{"compound": "RhPd₃Zn₄", "space_group": "Pmmm", "method": "r²SCAN", "electronic density of states at the Fermi level N(E_F) [per eV per atom]": 0.17}